Computed values

| Compound | Symmetry | Case | experimental value | Method | Remark | Result |
|---|---|---|---|---|---|---|
| chalcopyrite beryllium silicon nitride | - | - | - | r2SCAN meta-GGA | - | low-frequency dielectric constant 8.3 |
| Cu3Sc2AlO6 | P63/mcm | - | - | r2SCAN+U | - | elastic shear modulus 56 GPa; modulus of elasticity 150 GPa |
| B1 C1 F4 N1 O3 | P2_1/m, No. 11 | - | - | r2SCAN+rVV10 | - | ρ 2.25 g/cm3; energy relative to competing phases 19 meV per atom; cohesion energy 4.90 eV/atom |
| SeCl2 | P212121 | - | - | HSE06 hybrid DFT | - | calculated min. direct gap 2.76 eV |
| ordered Mg0.25Cd0.75Sb2 | C222, No. 21 | temperature: 600, bands: hse06, carriers: holes, doping: 19 | - | perturbation theory (r2SCAN) | - | ε∞ used in AMSET 16.8 |
| Ge2 Li3 Sn1 | I4_1/a, No. 88 | - | - | rev-vdW-DF2 | - | total magnetic moment per atom 0.00 μB per atom |
| Be2 Co1 Cu1 O4 | R-3m, No. 166 | - | - | r2SCAN+U, from the elastic constants | - | polycrystalline longitudinal sound velocity 8.32 km/s; S-wave velocity VS of the polycrystalline aggregate 4.55 km/s; elastic Debye temperature 735 K |
| Cs1 In5 Te8 | P2, No. 3 | - | - | HSE06 hybrid DFT | - | calculated electronic band gap 1.20 eV |
| Bi1 La1 Te3 | R3m, No. 160 | - | - | optB86b-vdW | - | heat of formation -0.83 eV/atom |
| gamma′-Fe3PdN | - | (100) slab | - | r2SCAN meta-GGA | - | surface energy per unit area 1.79 J m-2 |
| Ca7 La1 Pt2 | C2, No. 5 | - | - | r2SCAN meta-GGA | - | mean atomic volume 37.1 Å³ per atom |
| Al1 Ga1 O3 | R-3, No. 148 | temperature: 300 | - | HSE06 hybrid DFT | - | highest principal lattice thermal conductivity at 300 K from the Peierls–Boltzmann equation with the HSE06 hybrid functional 17.16 W/m·K; direction-averaged LTC in the isotopically pure limit at 300 K (phonon BTE at the HSE06 level) 15.84 W/m·K; HSE06-BTE ratio of four-phonon to total scattering for heat-conducting modes at T = 300 K 3.8 %; cutoff MFP giving half of the total lattice thermal conductivity at 300 K by the BTE with the HSE06 hybrid functional 64.4 nm; a-axis lattice thermal conductivity at 300 K (BTE, HSE06) 15.00 W/m·K; HSE06 phonon thermal conductivity in the b direction at 300 K from Boltzmann transport theory 15.00 W/m·K |
| Sr2VMoO6 | P4/mmm | - | - | r2SCAN meta-GGA | - | mean atomic volume 12.0 Å³ per atom |
| Cs4Te3S3 | P21/m | - | - | r2SCAN+rVV10 | - | heat of formation -0.99 eV/atom |
| As1 S3 Sc1 | Pnma, No. 62 | - | - | r2SCAN+rVV10 | - | ρ 3.21 g/cm3; energy relative to competing phases 47 meV per atom; cohesion energy 4.45 eV/atom |
| K18 Pr16 S32 Se3 | P2, No. 3 | - | - | r2SCAN+rVV10 | - | mean atomic volume 28.1 Å³ per atom |
| Al1 Co3 Fe2 | P-3m1, No. 164 | transition: Curie | - | r2SCAN linear response | - | Curie temperature TC in the mean-field approximation (linear-response method) 2539 K; θCW (linear response) 2174 K; energy width of the spin-wave dispersion from a linear-response (LR) calculation 1324 meV; magnon stiffness (linear response) 718 meV Å² |
| Bi13As2 | C2/m | - | - | r2SCAN+rVV10 | - | ρ 9.60 g/cm3; cohesion energy 2.56 eV/atom; density of states at the Fermi level 0.472 per eV per atom |
| As1 Na2 Pr1 S2 Se2 | P2_1, No. 4 | - | - | r2SCAN+rVV10 | 4f levels left out | calculated min. direct gap 1.35 eV |
| O4 Te1 Zn1 | P2/c, No. 13 | - | - | r2SCAN meta-GGA | - | heat of formation -1.25 eV/atom |
| MoAlP | Fdd2 | - | - | r2SCAN meta-GGA | - | total magnetic moment per atom 0.00 μB per atom |
| Ca3Sb2 (calcium antimonide) | P312, No. 149 | - | - | HSE06 hybrid DFT | - | calculated min. direct gap 0.50 eV; ρ 3.64 g/cm3; energy relative to competing phases 34 meV per atom |
| Be2As2O7 | Pmn21 | (010) surface | - | r2SCAN meta-GGA | - | IP 8.36 eV |
| La3 O14 Pr1 Sn4 | R-3m, No. 166 | temperature: 300 | - | r2SCAN meta-GGA | - | lattice thermal conductivity along [001] at 300 K obtained by solving the BTE with r2SCAN force constants 6.59 W/m·K |
| Al2 O7 Si2 | C2/c, No. 15 | - | Al2 O7 Si2 (metakaolinite): density = 2.6 g/cm³ (298 K) | HSE06 hybrid DFT | - | calculated min. direct gap 7.17 eV; ρ 3.18 g/cm3; energy relative to competing phases 19 meV per atom |
| PbC2NH8I2Br | P1 | - | - | DD-RSH-CAM with spin-orbit coupling | - | calculated electronic band gap 2.14 eV |
| Bi3 Nb1 O7 | P-1, No. 2 | - | - | r2SCANh | - | high-frequency relative permittivity 5.70; minimum optical phonon frequency at q = 0 -85 1/cm; highest phonon frequency at Γ with the non-analytical term correction 821 1/cm |
| Ca1 Hg1 O2 | Cmcm, No. 63 | - | - | r2SCAN0 | - | low-frequency dielectric constant 5.5 |
| Li3ScTi4Co2Ni3Ge5 | P1 | - | - | r2SCAN's bands fitted to HSE06's (with spin-orbit coupling) | - | band gap (+) or band overlap (−) of the band structure used, in HSE06 with SOC 1.20 eV |
| schafarzikite-type zinc antimonite | - | - | - | r2SCAN+rVV10 | - | ρ 5.82 g/cm3; energy relative to competing phases -10 meV per atom; cohesion energy 4.19 eV/atom |
| Sc2Mg3N | P-3m1 | - | - | r2SCAN meta-GGA | - | mean atomic volume 19.4 Å³ per atom |
| CuAu3O6 | P1 | temperature: 300, mass of: Au, mass: 63.5 | - | Boltzmann equation in r2SCAN, with Au's mass set to 63.5 | - | r2SCAN Boltzmann-transport lattice thermal conductivity κ_lat at 300 K, averaged over x, y and z, with the mass of one element artificially changed 31.99 W/m·K; largest principal value of the r2SCAN BTE lattice thermal conductivity tensor at 300 K with the mass of one element artificially altered 42.50 W/m·K; lowest directional κL at 300 K (r2SCAN, phonon BTE, mass of one element altered) 17.36 W/m·K; ratio of maximum to minimum directional lattice thermal conductivity at 300 K from the Boltzmann transport equation with r2SCAN and an altered atomic mass for one element 2.45; r2SCAN BTE isotope-pure κph at T = 300 K, averaged over directions, with one element assigned a different mass 32.27 W/m·K; mean relative phonon linewidth at 300 K (BTE, r2SCAN, one element's mass changed) 0.52 % |